DFT results

HSE06 hybrid DFT gives K2CsBAs2 (space group C2/c) a computed electronic band gap of 2.08 eV.
r2SCAN meta-GGA predicts that EuNa2SiO4 (space group I-42m) has a nearest-neighbour Si–O distance of 1.65 Å, a nearest-neighbour Na–O distance of 2.21 Å and a nearest-neighbour Eu–O distance of 2.68 Å.
r2SCAN meta-GGA predicts that K3NpO6H2 (space group Pccn) has an energy separation between the two highest valence bands of 0.00 eV.
r²SCAN+rVV10 gives LaCaSr2S4 (space group P2/m) an elastic tensor component C44 of 54.0 GPa, an elastic tensor component C55 of 52.6 GPa, an elastic tensor component C66 of 41.2 GPa, an elastic tensor component C15 of -17.3 GPa, an elastic tensor component C25 of 17.9 GPa and an elastic tensor component C35 of -0.3 GPa.
r²SCAN+rVV10 gives AlAsSe3 (space group C2/m) a Vzz at the Al nucleus of 1.33 ×10²¹ V/m², an EFG asymmetry parameter η at the Al site of 0.12, an Al quadrupolar coupling magnitude of 4.73 MHz, a highest-frequency Al NQR line of 1.42 MHz, a Vzz at the As nucleus of -14.7 ×10²¹ V/m² and an EFG asymmetry parameter η at the As site of 0.11.
r2SCAN meta-GGA gives NaH (space group Fm-3m) an average net Bader charge per Na atom of 0.83 e and an average net Bader charge per H atom of -0.83 e.
r2SCAN meta-GGA gives K2In2RuO6 (space group C2/m) a me* along a of 0.75 m0 and a b-axis electron effective mass of 0.89 m0.
r2SCAN meta-GGA gives CaSc3Pd4 (space group R-3m) a number of 3d electrons per scandium atom in filled states of 1.7, a Sc 3d-band center vs. EF (occupied states) of -2.33 eV, a number of 4d electrons per palladium atom in filled states of 9.4 and a Pd 4d-band center vs. EF (occupied states) of -3.49 eV.